Co2Li11O8 (space group Pmm2, #25)
functional: r2SCAN+U
total magnetic moment per atom: 0.00 Bohr magnetons per atom

Ce5Th3N8 (space group R-3m)
functional: DFT (r2SCAN)
total magnetic moment per atom: 0.26 Bohr magnetons per atom

Cl8Li2NpY (space group P2/m, #10)
functional: r2SCAN+rVV10
total magnetic moment per atom: 0.33 Bohr magnetons per atom

NpSc3Te8Tl4 (space group R-3m, #166)
functional: r2SCAN+rVV10
total magnetic moment per atom: 0.00 Bohr magnetons per atom

FeZn7 (space group Fm-3m)
functional: DFT (r2SCAN)
total magnetic moment per atom: 0.31 Bohr magnetons per atom

Ba2O6PuTi (space group Fm-3m, #225)
functional: DFT (r2SCAN)
total magnetic moment per atom: 0.00 Bohr magnetons per atom

AsScY (space group P4/nmm, #129)
functional: DFT (r2SCAN)
total magnetic moment per atom: 0.06 Bohr magnetons per atom

Sc2ZrAl2 (space group Cmcm)
functional: DFT (r2SCAN)
total magnetic moment per atom: 0.00 Bohr magnetons per atom

Cl6KPuTl (space group Cc, #9)
functional: r2SCAN+U
total magnetic moment per atom: 0.44 Bohr magnetons per atom

BaCoLaO6Ta (space group Cm, #8)
functional: r2SCAN+U
total magnetic moment per atom: 0.00 Bohr magnetons per atom

CoPtScZr (space group F-43m, #216)
functional: DFT (r2SCAN)
total magnetic moment per atom: 0.00 Bohr magnetons per atom

Rb2Cd3ZnF12 (space group R-3m)
functional: DFT (r2SCAN)
total magnetic moment per atom: 0.11 Bohr magnetons per atom

Ac2CeCs3Te6 (space group C2/m, #12)
functional: r2SCAN+rVV10
total magnetic moment per atom: 0.08 Bohr magnetons per atom

Mo3Cr3Si2 (space group R32)
functional: DFT (r2SCAN)
total magnetic moment per atom: 0.04 Bohr magnetons per atom

Ba4BiTe3 (space group Pm-3m, #221)
functional: r2SCAN+rVV10
total magnetic moment per atom: 0.12 Bohr magnetons per atom

Co6In5Zn (space group Cmmm, #65)
functional: DFT (r2SCAN)
total magnetic moment per atom: 0.00 Bohr magnetons per atom

FeMnTa (space group Imma, #74)
functional: DFT (r2SCAN)
total magnetic moment per atom: 1.25 Bohr magnetons per atom

CaMnSb3 (space group Pbcm, #57)
functional: DFT (r2SCAN)
total magnetic moment per atom: 0.00 Bohr magnetons per atom

F4O2Rh (space group P-1, #2)
functional: r2SCAN+rVV10
total magnetic moment per atom: 0.00 Bohr magnetons per atom

Ba6ZnIn3 (space group P21/m)
functional: DFT (r2SCAN)
total magnetic moment per atom: 0.06 Bohr magnetons per atom

Mn2O5P (space group Pnma, #62)
functional: r2SCAN+U
total magnetic moment per atom: 0.00 Bohr magnetons per atom

Sc4CoRu2Ga (space group R-3m)
functional: DFT (r2SCAN)
total magnetic moment per atom: 0.00 Bohr magnetons per atom

Ce2Cs2S3Se (space group P3m1, #156)
functional: r2SCAN+rVV10
total magnetic moment per atom: 0.00 Bohr magnetons per atom

Ce2(C3H2O6)3·6H2O (space group R32)
functional: r2SCAN+rVV10
total magnetic moment per atom: 0.00 Bohr magnetons per atom